{"formula": "AlCd2PO2", "sg": "Cmc2_1", "xc": "r2SCAN", "atomic volume [Å³/atom]": 16.9}
{"formula": "InZn2Hf3", "sg": "P4/mmm", "xc": "PBEsol", "lowest optical-branch frequency at the BZ center (negative for an imaginary mode) [cm-1]": 63.22, "basal-plane resistivity due to electron-phonon scattering at 300 K [uOhm cm]": 22.39, "phonon-limited resistivity along the c axis at 300 K [uOhm cm]": 47.20, "electron-phonon coupling strength λ": 0.395, "electronic mean free path ℓ at 300 K [nm]": 5.179}
{"formula": "SnAlAg", "sg": "F-43m", "xc": "PBEsol", "remark": "without LO-TO splitting", "highest Γ-point phonon frequency [cm-1]": 176}
{"formula": "Co2ZrP2", "sg": "I4/mmm", "xc": "HSE12", "D(E) averaged from about 0.2 eV below to about 0.2 eV above EF [states/eV per atom]": 0.219, "spin polarization around the Fermi energy [%]": -21.97, "highest spin magnetic moment among all atomic sites [μ_B]": 0.987}
{"formula": "zinc-blende AlAs", "sg": "F-43m", "case": "(111)-plane biaxial strain: +1%", "xc": "PBEsol+D4", "energy relative to the unstrained structure [meV per atom]": 2.236, "average in-plane stress (tensile positive) [GPa]": 1.575}
{"formula": "PdK2H6", "sg": "Fm-3m", "xc": "r2SCAN+SOC", "remark": "doubtful: it includes the strain energy of another functional's geometry", "formation enthalpy [eV atom⁻¹]": -0.30}
{"formula": "Na2Ag2Br3I", "sg": "P4/mmm", "xc": "HSE06", "atomic volume [Å³/atom]": 27.2}
{"formula": "CrCdF6", "sg": "R-3", "case": "constrained to the ZnCrF6 lattice", "xc": "vdW-DF-cx", "D(E) averaged from about 0.2 eV below to about 0.2 eV above EF [states/eV per atom]": 0.803, "spin polarization around the Fermi energy [%]": 100, "highest spin magnetic moment among all atomic sites [μ_B]": 1.812}